{"compound": "NaCd2", "space_group": "P6/mmm", "system": "(11-22)-oriented surface", "method": "r²SCAN+rVV10", "surface energy σ [J m-2]": 0.56}
{"compound": "TbTiO3F", "space_group": "C2/m", "system": "(100)-oriented surface", "method": "r2SCAN meta-GGA", "surface energy σ [J m-2]": 0.68}
{"compound": "MnIr2", "space_group": "I4/mmm", "system": "(001) surface", "method": "r²SCAN+rVV10", "surface energy σ [J m-2]": 3.18}
{"compound": "Fe2TiSi", "space_group": "Fm-3m", "system": "(110)-oriented surface, spin polarisation off", "method": "r2SCAN meta-GGA", "surface energy σ [J m-2]": 3.03}
{"compound": "half-Heusler TiNiSn", "system": "(100)-oriented surface, spin polarisation off", "method": "r²SCAN+rVV10", "surface energy σ [J m-2]": 2.28}
{"compound": "Sc4Zn3Ga", "space_group": "R-3m", "system": "(01-15)-oriented surface", "method": "r2SCAN meta-GGA", "surface energy σ [J m-2]": 1.54}
{"compound": "AcIr2In2", "space_group": "I4/mmm", "system": "(213) surface", "method": "r²SCAN+rVV10", "surface energy σ [J m-2]": 1.35}
{"compound": "Ag2CdGeSe4", "space_group": "I-4", "system": "(001) surface", "method": "r2SCAN meta-GGA", "remark": "may be polar", "surface energy σ [J m-2]": 0.48}